Simulation summary

HSE06 ΔSCF on r²SCAN geometries gives a Ga atom (neighbours O at 1.84, 1.93, 1.96 and 1.98 Å; H at 1.71 Å; nearest metal Ga at 2.66 Å; 1.71 Å from the defect) at interstitial H (charge -1; as H on metal; nearest metals Ga at 1.7 Å, Ga at 1.8 Å, Ga at 2.7 Å, Ga at 3.2 Å and Ga at 3.2 Å) in a-InGaO (In:Ga = 1:5) (remark: not checked against measurements; a learned potential made the glass; usually not the lowest form at this charge; without the cell's charged background, about 0.2 eV higher per unit of positive charge) a Ga 2p core-level binding energy shift relative to the Ga average in the defect-free film of -0.34 eV.
DD-r²SCAN gives Tc replacing Zr in m-ZrO₂ (net spin 2 μB at charge -3 and 1 μB at charge -4, in a metastable form at charge -3) (remark: one charge is never the lowest (negative U); such values missed their lab check) an E_abs for electron photoemission to the conduction band from q = -4 (vertical) of 2.20 eV.
r²SCAN with semicore states gives an O atom (bonded to 4 Zn at 1.95 to 2.00 Å) in a-GaZnO (Ga:Zn = 1:2) (defect-free, quenched sample 5) (remark: such values missed their lab check; a learned potential made the glass) a ¹⁷O NMR quadrupolar coupling parameter C_Q of -1.27 MHz.
HSE06 hybrid DFT gives Mn replacing Sn in rutile SnO₂ (P4₂/mnm) (charge +1, spin 2, about C2v symmetry, nucleus: O with 1 Mn at 1.85 Å and 2 Sn at 2.11 Å, 1.85 Å from the atom with the most spin) a Fermi contact hyperfine coupling a_iso of ¹⁷O of 2.44 MHz, an A_dip(¹⁷O) (A∥ = A_iso + 2A_dip) of 3.84 MHz, an oxygen-17 quadrupole coupling constant (QCC) of 7.33 MHz, an asymmetry parameter of the electric-field-gradient (EFG) tensor of 0.64, an integrated spin magnetization in the atom's Voronoi volume of -0.008 electrons and a s-projected spin magnetization within the atom's PAW sphere of -0.002 electrons.
DD-r²SCAN predicts that W on Hf's site next to interstitial H in HfZrO4 (Pc) (net spin 2 μB at charge +1 and 1 μB at charge 0, in a metastable form at charge +1) (remark: a lower electronic state was found; the host also self-traps holes; such values missed their lab check) has a classical (Franck-Condon) emission energy for radiative hole capture at charge 0 of 0.84 eV.
LAK on r²SCAN geometries predicts that an O atom (bonded to 2 In, 1 Ga and 1 Zn at 1.87 to 2.15 Å) in amorphous In-Ga-Zn oxide (In:Ga:Zn = 4:1:1) (defect-free, quenched sample 5) (remark: such values missed their lab check; a learned potential made the glass) has a ¹⁷O NMR quadrupolar coupling parameter C_Q of 3.11 MHz.
r2SCAN meta-GGA gives Be on Ga's site next to Si on Ga's site in wurtzite GaN (P63mc) (charge 0, Cs symmetry, local vibrational mode: the 7th highest of 9, shared by the defect's Si and Be, in a phonon gap) a vibration angle of the defect's Si atom with respect to the c-axis of 43 degrees.
ωB97M-V/SMD//B3LYP-D4 predicts that the second transition state in the aqueous cleavage of the Y-O bond of YCl2(H2O)-OY(OH)2(H2O) (a cluster model of Y2O3) by HF (3 further explicit waters, etchant at 1 mol/L, a path on which the metal first binds the new group; at this point: Y-O breaks) has a WBI(Y–O_leaving) of 0.08, an IAO atomic charge at the Y centre of 1.32 e and an intrinsic atomic orbital (IAO) charge of the departing oxygen of -0.84 e.
PBEsol with a finer k-mesh on r²SCAN+rVV10 geometries gives a shorted capacitor of wurtzite ZnO (0001) between Mo(110) electrodes (8 cation planes thick, bcc Mo strained to fit the film, single domain) (remark: the same calculation in r2SCAN+rVV10 missed its lab check; an interface reacted; carriers spilled into the film in r2SCAN+rVV10, so barriers and fields reflect a pinned band edge, not the interface; includes any change in the interface's bonding) a change in electron Schottky barrier height on polarization reversal (P away from minus toward the electrode) of -0.08 eV.
optB88-vdW//rev-vdW-DF2 gives HCOO* → CO₂* + H* on Pt(111) (remark: the same calculation in rev-vdW-DF2 missed its lab check) an activation energy from the adsorbed reactant of 1.09 eV.
r²SCAN molecular dynamics gives the recoil ejection of HF from the surface of α-cristobalite SiO₂(101) bearing 4.9 F per nm², subsequently dosed with 4.9 HF per nm² (kick along the outward normal to the group HF as a whole, which has no covalent bonds to the surface and whose F lies 1.21 Å below the highest atom, 1.63 nm² cell at 0 K, one trajectory after a recoil of 1.106 eV) (remark: may be off, as the trajectory didn't conserve energy well) a peak force opposing HF ejection of 0.46 eV/Å, an upward displacement of the HF at maximum restoring force of 1.60 angstrom, an off-normal angle of the HF trajectory as it gets clear of the surface of 33 degrees, a surface-parallel component of the HF translational energy at escape of 0.08 eV, a rovibrational kinetic energy of HF as it clears the surface of 0.00 eV and a slab kinetic energy as HF clears the surface of 0.08 eV.
rev-vdW-DF2 predicts that a 3-atom Nb cluster on bare monoclinic HfO2(-111) (lowest form found, unreacted with the surface) (remark: the same calculation in r2SCAN+rVV10 missed its lab check; rests on an intact structure that is metastable against reacting with the surface) has an energy released per atom when isolated adatoms aggregate into the cluster (positive if exothermic) of 2.16 eV and a ΔE for detaching one adatom to infinite separation on the surface of 3.36 eV.
r²SCAN+rVV10 predicts that zinc blende AlN co-doped with 6.25% Mg and 2.08% Mo on the cation sites (stress-free, one quasi-random Al44Mg3MoN48 cell) has a volume/cation of 21.20 Å^3.
rev-vdW-DF2 predicts that the reaction Ru(Me-amd)2(CO)2* → Ru(Me-amd)2(CO)* + CO* on Ru(10-15) precovered with 5.9 CH3 per nm² (1.69 nm² cell, Me-amd: N,N'-dimethylacetamidinate) (remark: the saddle has no imaginary mode on a rigid slab; the layer rearranges into a higher form than its reference, and a lower one may exist; the search may have missed a lower arrangement of the layer) has a Ru–C distance in the transition state, breaking bond of 2.98 angstrom, a transition-state net Bader charge of the adsorbate of -1.20 e and a ZPE difference between transition state and initial state of -0.03 eV.
DD-r²SCAN gives Cu replacing Zn in cubic ZnSe (in its lowest form at each charge) (remark: not checked against measurements) an acceptor level (-1/0) above Ev of 0.87 eV, a pressure coefficient of ε(0/-1) − EV of -10 meV/GPa and a d[EC − ε(0/-1)]/dP of 79 meV/GPa. As measured, ZnSe (F-43m) has a defect level above the valence band of 650 meV (for Cu, acceptor).
HSE06 on r²SCAN+rVV10 geometries gives layered hexagonal (held flat) GaN with Sr on 4.17% of the cation sites and Sn on 4.17% of the cation sites (stress-free, one quasi-random Ga44Sr2Sn2N48 cell) (remark: not checked against measurements) a VBM relative to wurtzite, aligned at the anions of 0.30 eV and a ΔCBM vs. wurtzite, anion alignment of -0.05 eV.
HSE06 hybrid DFT predicts that W replacing Ti in tetragonal SrTiO₃ (I4/mcm) (net spin 0 μB at charge +2 and 1 μB at charge +1) (remark: depends on the cell's size; may include a distortion of the host itself; such barriers missed their lab check, and real ones can be far lower) has a classical electron capture barrier at charge +2 from the configuration coordinate diagram of 0.14 eV and a classical hole-capture energy barrier from the crossing of the configuration-coordinate curves, initial charge +1 of 1.61 eV.
LAK on r²SCAN geometries predicts that an O atom (bonded to 2 In and 1 Zn; 2.79 Å from the defect) at an O vacancy holding two H (charge 0; as two H on metals; the missing O was bonded to 3 In; nearest metals In at 1.9 Å, In at 2.3 Å, In at 2.4 Å, Zn at 3.2 Å and Zn at 3.3 Å) in amorphous In-Zn oxide (In:Zn = 1:1) (remark: such values missed their lab check; a learned potential made the glass; includes a lasting rearrangement of the glass) has a ¹⁷O NMR quadrupolar coupling parameter C_Q of 4.93 MHz.
r2SCAN meta-GGA gives perfect 60° dislocation with an interstitial Hf at its core, in Si (Fd-3m) (Burgers vector 1/2⟨110⟩, line along ⟨110⟩, glide plane (111), core structure: glide set, with a 5/7 ring and its core atoms paired along the line, one defect per 15.4 Å of line) (remark: this method missed its lab check) a defect–dislocation binding energy for q = 0, positive for attraction of 1.70 eV.
r²SCAN+rVV10//rev-vdW-DF2 predicts that WF₆ on Si-terminated tetragonal WSi₂(112) with 4.8 preadsorbed I atoms per nm² (1.24 nm² cell) (remark: the same calculation in rev-vdW-DF2 missed its lab check on clean surfaces; it binds differently on the clean surface) has an adsorption energy penalty vs. the clean surface (positive = weaker binding) of 1.16 eV.
r2SCAN meta-GGA gives a near-interface Ga dangling bond (three N neighbours) with an extra H, Al₂SiO₅ on GaN(0001) (0.8 Å into the GaN from interface 1, the Ga face, (0001), of GaN against Al2SiO5) (remark: one site in one model; a lower structure may be missing; not checked against measurements) a binding energy of H (positive for bound) referenced to the H interstitial 5.1 Å deep in GaN, EF at midgap of GaN of 0.89 eV and a binding energy (positive if bound) relative to interstitial H 5.1 Å into the GaN, Fermi level at the CBM of GaN of 2.74 eV.
optB88-vdW//rev-vdW-DF2 gives the reaction Mo((CH3)3CN)2Cl2* → Mo((CH3)3CN)2Cl* + Cl* on Mo(110) precovered with 6.8 Cl per nm² (1.75 nm² cell) (remark: the same calculation in rev-vdW-DF2 missed its lab check on clean surfaces' barriers; a ligand has nearly left the adsorbed molecule; an earlier saddle may be higher) an activation energy from the adsorbed reactant of 0.26 eV.
HSE06 hybrid DFT gives In replacing La in rhombohedral perovskite LaAlO₃ (remark: this charge state isn't settled) a dNN(In–O) at q = +2 of 2.21 angstrom, a displacement of In from the lattice site in charge state +2 of 0.50 angstrom, a dNN(In–O) at q = 0 of 2.24 angstrom, a displacement of In from the lattice site in charge state 0 of 0.21 angstrom, a dNN(In–O) at q = -2 of 2.68 angstrom and a displacement of In from the lattice site in charge state -2 of 0.02 angstrom.
HSE06 hybrid DFT predicts that Ir replacing Al in w-AlN (charge +1, spin 1/2, about C1 symmetry, nucleus: N with 3 Al at 1.87 to 1.92 Å and 1 Ir at 1.97 Å, 1.97 Å from the atom with the most spin) (remark: the sign means little, as η is near 1) has a ¹⁴N quadrupole coupling constant e²qQ/h of 1.70 MHz and an asymmetry parameter of the electric-field-gradient (EFG) tensor of 0.95.